DFT results

We ran r²SCAN on the Ni4Ir (101) surface in I4/m, #87 (9.0 Å film) (remark: doubtful: it includes the strain energy of another functional's geometry) and found that its γ_surf is 2.50 J/m2. We ran HSE06 on the InCuAgAu2 (11-20) surface in R3m, #160 (5.9 Å film) (remark: doubtful: it includes the strain energy of another functional's geometry) and found that its γ_surf is 0.68 J/m2. We ran PBEsol on the MoTi3C3 (001) surface in Cmcm, #63 (6.4 Å film) and found that its γ_surf is 2.00 J/m2. When the InRh3Mg2 (110) surface in P4/mmm, #123 (8.9 Å film) is calculated with PET-MAD-S 1.6 (machine-learned potential), the γ_surf is 1.69 J/m2. We ran r²SCAN on the ZnHgO2 (11-20) surface in R-3m, #166 (8.0 Å film) and found that its γ_surf is 0.54 J/m2. We ran PBEsol on the Ru4VHf5 (110) surface in P4/mmm, #123 (9.1 Å film) (remark: doubtful) and found that its γ_surf is 2.37 J/m2. We ran HISS on the Al3Ga2O8 (100) surface in C2/m, #12 (13.5 Å film) (remark: doubtful: it includes the strain energy of another functional's geometry) and found that its γ_surf is 1.16 J/m2. We ran HISS+SOC on the Sn2Al3PtCa3 (10-10) surface in P-62m, #189 (6.3 Å film) (remark: doubtful: it includes the strain energy of another functional's geometry) and found that its γ_surf is 0.97 J/m2. When the CdMg2O3 (010) surface in Cc, #9 (15.1 Å film) is calculated with r2SCAN+D3(BJ)-ATM, the γ_surf is 1.40 J/m2. When the InPt2Ba (11-20) surface in R-3m, #166 (4.6 Å film) is calculated with AM05 (remark: doubtful: it includes the strain energy of another functional's geometry), the γ_surf is 0.97 J/m2. When the In2Au3Pd2 (100) surface in C2/m, #12 (8.6 Å film) is calculated with PBEsol, the γ_surf is 1.36 J/m2. We ran PBEsol on the Pd3Mg2Sb (11-20) surface in P-3m1, #164 (9.1 Å film) and found that its γ_surf is 0.95 J/m2. We ran HISS on the Y6BSe3S2 (010) surface in C2/m, #12 (17.6 Å film) (remark: doubtful: it includes the strain energy of another functional's geometry) and found that its γ_surf is 0.96 J/m2. We ran HISS on the (100) surface of SrTeO4 in Pbcn (8.4 Å film) (remark: doubtful: it includes the strain energy of another functional's geometry) and found that its γ_surf is 0.97 J/m2. We ran HSE03 on the (110) surface of TiTaMo2 in Cmcm (10.3 Å film) (remark: doubtful: it includes the strain energy of another functional's geometry) and found that its γ_surf is 2.96 J/m2. When the MgBa2S2I2 (100) surface in I4/mmm, #139 (7.4 Å film) is calculated with r2SCAN+rVV10+SOC (remark: doubtful: it includes the strain energy of another functional's geometry), the γ_surf is 0.59 J/m2. When the (110) surface of Heusler ScPd2Al in Fm-3m (6.7 Å film) is calculated with r2SCAN+SOC (remark: doubtful: it includes the strain energy of another functional's geometry), the γ_surf is 1.37 J/m2. We ran PBEsol on the AlZnCu2Sc4 (11-20) surface in R-3m, #166 (9.3 Å film) and found that its γ_surf is 1.41 J/m2. When the Al3In2P2As3 (100) surface in C2, #5 (9.1 Å film) is calculated with PBEsol, the γ_surf is 0.97 J/m2. When the CuNiZrSi2 (100) surface in I-4m2, #119 (3.7 Å film) is calculated with SCAN+rVV10 (remark: doubtful: it includes the strain energy of another functional's geometry), the γ_surf is 2.34 J/m2. When the Co6TaSi6 (10-11) surface in P6/mmm, #191 (7.3 Å film) is calculated with PET-OMat-S (machine-learned potential), the γ_surf is 1.96 J/m2. We ran r²SCAN on the In4Pd2YLa (010) surface in Amm2, #38 (9.1 Å film) and found that its γ_surf is 1.08 J/m2. When the Cd2OS (110) surface in Cmc2_1, #36 (7.0 Å film) is calculated with r2SCAN+SOC (remark: doubtful: it includes the strain energy of another functional's geometry), the γ_surf is 0.44 J/m2. We ran r²SCAN on the (110) surface of TiFe2Si in Fm-3m (4.0 Å film) (remark: doubtful) and found that its γ_surf is 2.44 J/m2. When the AlCuSTe (010) surface in Cc, #9 (15.9 Å film) is calculated with N12 (remark: doubtful: it includes the strain energy of another functional's geometry), the γ_surf is 0.29 J/m2. When the Al2NiRu2 (110) surface in I4mm, #107 (4.2 Å film) is calculated with HSE06 (remark: doubtful: it includes the strain energy of another functional's geometry), the γ_surf is 2.13 J/m2. We ran vdW-DF2 on the Pt2BaSb2 (110) surface in C2/m, #12 (4.8 Å film) (remark: doubtful: it includes the strain energy of another functional's geometry) and found that its γ_surf is 0.31 J/m2. When the AlCrTaC (11-20) surface in P-6m2, #187 (4.5 Å film) is calculated with PBEsol, the γ_surf is 2.84 J/m2. We ran r2SCAN+D3(BJ) on the NbZr3HfN5 (110) surface in I4mm, #107 (6.8 Å film) (remark: doubtful: the cells may differ in a second way, such as a distortion that only some of them made, so their differences needn't come from the stated change) and found that its γ_surf is 1.93 J/m2. When the KRbN4 (010) surface in C2/m, #12 (4.4 Å film) is calculated with r2SCAN+SOC (remark: doubtful: it includes the strain energy of another functional's geometry), the γ_surf is 0.31 J/m2. We ran LDA on the Al2La8Ge (010) surface in C2/m, #12 (7.8 Å film) (remark: doubtful: it includes the strain energy of another functional's geometry) and found that its γ_surf is 0.94 J/m2. When the WCrCN (11-20) surface in P3m1, #156 (5.6 Å film) is calculated with MACE-MPA-0 (machine-learned potential), the γ_surf is 2.54 J/m2.